Simulation summary

With PBEsol on HSE06 geometries, we obtain for a Ba dopant on a Hf site complexed with a W dopant on a Hf site in monoclinic hafnium dioxide (P2_1/c) (charge -2, spin 1, about C1 symmetry, nucleus: W with 7 O at 1.94 to 2.27 Å, part of the defect and with the most spin) (remark: transition-metal guests' couplings missed their lab check; much of the isotropic part may be the PAW potential's error; the PAW potential made test molecules' isotropic parts too large; the orbital term is left out, and may be large; the isotropic part lacks core polarization) a tungsten-183 isotropic HFCC of -106 MHz. Calculations on a Mo dopant on an In site in indium monoarsenide (InAs) (net charge: +1, number of unpaired electrons: 2) with DFT-r2SCAN (remark: the host's gap nearly or wholly closes in this functional) yield a Mo–As stretching force constant for the 4 nearest As neighbors of 7.4 eV/Å². With DFT-r2SCAN, we obtain for an O atom (bonded to 2 In and 2 Ga at 1.97 to 2.38 Å) in a-InGaO (In:Ga = 2:1) (melt-quench model no. 8, without defects) (remark: such values missed their lab check; a learned potential made the glass) a ¹⁷O quadrupolar coupling constant C_Q of 3.16 MHz and an EFG asymmetry parameter η of 0.63. Calculations on the band of the bend of CH bonded to two C and O (mixed with the umbrella of CH3 bonded to C; 2 modes per cell) at the reacting site before the step O-AlMe(OiPr)* + H2O → O-Al(OH)(OiPr)* + CH4 (earlier: AlMe2(OiPr) monomer binds at O-H and loses Me as CH4) on InGaZnO4 (amorphous, surface OH: 6.9 nm⁻²) (cell area 1.2 nm²) with rev-vdW-DF2 (remark: such values missed their lab check in r2SCAN+rVV10; one small patch, and a learned potential made the glass) yield a harmonic vibrational frequency (intensity-weighted average) of 1331 cm⁻¹. With ωB97M-V//r2SCAN+rVV10, we obtain for the ligand transfer F* + BBr3 → Br* + BFBr2, which hands Br to a top Li atom (originally bonded to 5 F) on (100)-oriented LiF surface (1.18 nm² surface cell) (remark: not checked against measurements) an E(most strongly bound state found) − E(separated reactants) of -1.31 eV and a reaction energy from the most strongly bound state found to the separated products of 0.88 eV. Calculations on the elementary step *SiH2Br2 → *SiH2Br + *Br on tetragonal-phase MoSi2(110) with mixed Mo/Si termination with optB88-vdW//rev-vdW-DF2 (remark: not checked against measurements) yield an energy of reaction with all species adsorbed separately of -0.25 eV. With r2SCAN+rVV10, we obtain for one H2O molecule in Si30B8O72 model of borosilicate glass with four B for every 15 Si (at one cell's bottleneck, in a ring of 6 Si, 2 B and 8 O atoms, centred 2.18 Å from the nearest atom of the undisturbed glass, closest contact H to O 1.62 Å, at the transition state) (remark: the glass is a bond-switching model) a harmonic vibrational frequency of the guest's highest mode with the glass atoms frozen of 3670 cm⁻¹, a harmonic wavenumber ν̃ of the 2nd highest guest mode in a rigid glass matrix of 3620 cm⁻¹, a rigid-host harmonic frequency ω of guest mode 3 (in descending order of frequency) of 1640 cm⁻¹, a guest harm. vib. freq. (4th highest, glass fixed) of 710 cm⁻¹, a guest harm. vib. freq. (5th highest, glass fixed) of 540 cm⁻¹ and a guest harm. vib. freq. (6th highest, glass fixed) of 500 cm⁻¹. Calculations on diffusion of Mn along the Σ11 (332)[1-10] symmetric tilt GB in fcc Cu with DFT-PBEsol (remark: the same calculation in r2SCAN missed its lab check; may depend on the cell's width) yield an Em(Mn_i) along [11-3], interstitial or interstitialcy of 1.50 eV.